Computed values

Compound  Symmetry  Case  Method  Remark  Result
AlClCuN  No. 156  zinc-on-aluminum substitution (ZnAl), 11.1% Zn  DFT (PBE)  -  net spin magnetic moment per cell 0.999 μB; largest atomic spin magnetic moment 0.104 μB
potassium tetrafluoroiodate(III) (KIF4)  No. 69  tellurium-on-iodine substitution (TeI), 1 in 4  DFT-LDA  -  net spin magnetic moment per cell 1 μB; largest atomic spin magnetic moment 0.634 μB
CuF6Sn  No. 2  aluminum-on-tin substitution (AlSn), 1 in 4  r2SCAN meta-GGA  -  net spin magnetic moment per cell 5 μB; largest atomic spin magnetic moment 0.991 μB
F2HLi  No. 166  cadmium-on-lithium substitution (CdLi), 1 in 16  BLYP  -  net spin magnetic moment per cell 1 μB; largest atomic spin magnetic moment 0.503 μB
SnSe2  -  Bi substituting for Sn in a sheet, 14.3% Bi  DFT-LDA  doubtful: the moment doesn't fit the electron count, so bands are partly filled on this k-mesh  net spin magnetic moment per cell 0.778 μB; largest atomic spin magnetic moment 0.105 μB
C2N4Si  No. 224  aluminum-on-carbon substitution (AlC), 1 in 8  r2SCAN+D4  -  net spin magnetic moment per cell 1 μB; largest atomic spin magnetic moment 0.224 μB
Mg2O8Ti3  No. 186  silver-on-magnesium substitution (AgMg) (4-fold site), 1 in 4  DFT-LDA  doubtful: the moment doesn't fit the electron count, so bands are partly filled on this k-mesh  net spin magnetic moment per cell 0.840 μB; largest atomic spin magnetic moment 0.295 μB
InGaAl2O6  P-3m1  Cd substituting for Al, 1 in 8  DFT (PBEsol)  -  net spin magnetic moment per cell 0.999 μB; largest atomic spin magnetic moment 0.216 μB
HfSSe  No. 164  neutral sulfur vacancy defect (VS), 24-atom cell  r2SCAN meta-GGA  doubtful: the moment doesn't fit the electron count, so bands are partly filled on this k-mesh  net spin magnetic moment per cell 1.703 μB; largest atomic spin magnetic moment 0.203 μB
4H-ZnS  P63mc  Cl substituting for S (site 2 of 2), under +2.4% of biaxial strain in the (0001) plane, 25% Cl  revPBE  doubtful  net spin magnetic moment per cell 0.225 μB; largest atomic spin magnetic moment 0.062 μB
zinc-blende indium monoarsenide  No. 216  iron-on-indium substitution (FeIn), 1 in 16  DFT (PBEsol)  doubtful: the moment doesn't fit the electron count, so bands are partly filled on this k-mesh  net spin magnetic moment per cell 3.963 μB; largest atomic spin magnetic moment 2.880 μB
BiK6S8Sb  No. 8  strontium-on-potassium substitution (SrK) (site 1 of 4), 16.7% Sr  WC  -  net spin magnetic moment per cell 1 μB; largest atomic spin magnetic moment 0.131 μB
BCoNi  No. 69  neutral nickel vacancy defect (VNi), under -2.4% of biaxial strain in the (100) plane ({001} on the underlying tetragonal axes), 24-atom cell  DFT (PBEsol)  doubtful  net spin magnetic moment per cell 4.562 μB
Na6Cl5Br  C2/m  neutral Cl vacancy (site 1 of 3), 36-atom cell  r2SCAN+D4  -  net spin magnetic moment per cell 1 μB; largest atomic spin magnetic moment 0.018 μB
disodium disulfide (NaS)  No. 63  calcium-on-sodium substitution (CaNa) (site 2 of 2), under +1.5% of biaxial strain in the (11-20) plane, 25% Ca  DFT (PBEsol)  -  net spin magnetic moment per cell 0.986 μB; largest atomic spin magnetic moment 0.261 μB
ordered Ge1.5Si1.5N4  No. 6  neutral germanium vacancy defect (VGe) (site 2 of 3), 28-atom cell  mBJ  -  net spin magnetic moment per cell 4 μB; largest atomic spin magnetic moment 0.643 μB
Mg2O3Zn  No. 2  neutral magnesium vacancy defect (VMg) (site 1 of 2), 24-atom cell  DFT (PBEsol)  doubtful: the moment doesn't fit the electron count, so bands are partly filled on this k-mesh  net spin magnetic moment per cell 1.71 μB; largest atomic spin magnetic moment 0.235 μB
fluorite-type barium dichloride  -  sodium-on-barium substitution (NaBa), 1 in 8  DFT (PBEsol)  doubtful  net spin magnetic moment per cell 0.325 μB; largest atomic spin magnetic moment 0.014 μB
AlGaNP  No. 156  neutral gallium vacancy defect (VGa) (next to 1 N and 3 P), under -1% of biaxial strain in the (0001) plane (on the ordered crystal's own axes), 32-atom cell  DFT-LDA  doubtful: the moment doesn't fit the electron count, so bands are partly filled on this k-mesh  net spin magnetic moment per cell 0.554 μB; largest atomic spin magnetic moment 0.062 μB
GaIn2O6Sc  No. 146  mercury-on-indium substitution (HgIn) (site 2 of 2), 1 in 8  DFT-LDA  doubtful: a missing or small moment may come from starting with too little spin, or none  net spin magnetic moment per cell 0.000 μB; largest atomic spin magnetic moment 0.000 μB
wurtzite carborundum  -  neutral silicon vacancy defect (VSi), 48-atom cell  DFT (PBEsol)  -  net spin magnetic moment per cell 2 μB; largest atomic spin magnetic moment 0.247 μB
ordered AlP0.5As0.25Sb0.25  No. 160  silicon-on-antimony substitution (SiSb), 1 in 4  DFT-LDA  doubtful: the moment doesn't fit the electron count, so bands are partly filled on this k-mesh  net spin magnetic moment per cell 0.555 μB; largest atomic spin magnetic moment 0.129 μB
GeSi11  No. 8  neutral silicon vacancy defect (VSi) (site 9 of 11), 36-atom cell  r2SCAN meta-GGA  doubtful: the moment doesn't fit the electron count, so bands are partly filled on this k-mesh  net spin magnetic moment per cell 0.500 μB; largest atomic spin magnetic moment 0.138 μB
GeCrTe3  -  Fe substituting for Cr in a sheet, 1 in 6  DFT (PBE)  -  net spin magnetic moment per cell 16 μB; largest atomic spin magnetic moment 2.836 μB
AlPO4  I-4  neutral P vacancy, under -1.5% of biaxial strain in the (001) plane, 48-atom cell  DFT (PBEsol)  -  net spin magnetic moment per cell 5 μB; largest atomic spin magnetic moment 1.031 μB
VCoSi  F-43m  neutral Co vacancy, 24-atom cell  DFT (PBE)  doubtful: the moment doesn't fit the electron count, so bands are partly filled on this k-mesh  net spin magnetic moment per cell 0.845 μB; largest atomic spin magnetic moment 0.178 μB
In4Sb3As  P-43m  Pb substituting for In, 1 in 16  HSE06 hybrid DFT  doubtful  net spin magnetic moment per cell 1 μB
ordered Hf0.5Ti0.5GeO4  No. 119  aluminum-on-germanium substitution (AlGe) (site 1 of 2), 1 in 4  DFT-LDA  doubtful  net spin magnetic moment per cell 0.227 μB; largest atomic spin magnetic moment 0.026 μB
In3GaSe4  P3m1  Sn substituting for Ga, 1 in 4  PBE+D3  doubtful: the moment doesn't fit the electron count, so bands are partly filled on this k-mesh  net spin magnetic moment per cell 0.556 μB; largest atomic spin magnetic moment 0.109 μB
2H-tungsten(IV) selenide  No. 194  indium-on-tungsten substitution (InW), 1 in 8  PBE0  doubtful: the moment doesn't fit the electron count, so bands are partly filled on this k-mesh  net spin magnetic moment per cell 1.5 μB; largest atomic spin magnetic moment 0.248 μB
ordered Hf0.5Zr0.5GeO4  No. 119  aluminum-on-germanium substitution (AlGe) (site 1 of 2), 1 in 6  LAK  doubtful  net spin magnetic moment per cell 1 μB
AgAlF6KRb  No. 216  neutral potassium vacancy defect (VK), 40-atom cell  DFT (PBEsol)  -  net spin magnetic moment per cell 1 μB; largest atomic spin magnetic moment 0.176 μB